First-principles data

Task: estimate the rev-vdW-DF2 result for Sn₂S₃ (space group C2/m, no. 12).
Answer: computed band gap 0.2 eV
As measured, Sn2S3 (Pnma) has a band gap of 1.09 eV.